| compound | space group | theory | Hill-averaged shear modulus G_H [GPa] | Young's modulus (Voigt–Reuss–Hill average) [GPa] | Poisson's ratio (Hill) | polycrystalline longitudinal sound velocity [km s⁻¹] | isotropic aggregate V_S [km s⁻¹] | Debye temperature from elastic wave velocities [K] |
|---|---|---|---|---|---|---|---|---|
| CdSr₂F₆ | Cmce | SevenNet-0 (machine-learned potential) | 21.84 | 58.05 | 0.329 | 4.318 | 2.181 | 288.1 |